First-principles data

Task: estimate the r²SCAN+rVV10 result for PdO2F2 (No. 2).
Answer: frequency of the lowest Γ-point optical mode (negative values denote imaginary frequencies) 135.5 cm^-1

Task: estimate the BLYP+D3(BJ)-ATM result for Zn3BeTe4 (No. 215) (-1.5% biaxial strain in the (001) plane) (remark: without LO-TO splitting).
Answer: ω_max(Γ) 442 cm^-1